Crystal, Symmetry, Case, Theory, Remark, Result
Ru-Pt-Cu-Al compound Ru2PtCuAl2, P4/mmm, "zinc incorporated on the platinum sublattice (Zn_Pt), substituted fraction x = 1/4", DFT-PBEsol, -, density of states within about 0.4 eV of the Fermi level 0.794 states/eV per atom
Nb-Pt-Cu compound NbPtCu, P-6m2, "(11-20) surface, 4.3 Å slab", DFT-r2SCAN, -, mean distance to the nearest neighbour 2.708 Å; distance between the film's outermost nuclei 2.796 Å; shortest distance between two atoms 2.707 Å
Mn-Cr-Co compound Mn3Cr5Co, Imm2, -, DFT-r2SCAN, doubtful: the cell and its end members may not have kept one structure, energy of mixing from Mn8Co and Cr8Co in the I4/mmm structure -199.7 meV/atom
barium scandium gold selenide BaScAuSe3, P2_1/m, "(0 1 0) surface, 8.1 Å slab", HISS, -, ionization potential 5.63 eV
strontium rhenium fluoride SrReF6, Fm-3m, -, HISS, -, net magnetic moment 0.38 μB per atom
Co-Cu-Ga compound Co4CuGa5, P4/mmm, "(1 1 0) surface, 6.0 Å slab", DFT-HSE06, -, net magnetic moment 0.69 μB per atom
cesium carbide CsC, Pnma, -, DFT-HSE06, -, computed widest gap near the Fermi level 4.295 eV; computed gap between filled and empty levels 4.295 eV
FePd2Ni7, P2/m, "Cu substituting for Pd, 1 in 6", DFT-r2SCAN, -, lattice constant a 6.198 Å; lattice constant b 2.563 Å; lattice constant c 7.510 Å; mean distance from the doped site to its 12 nearest neighbours 2.555 Å; change in volume per atom -1.232 %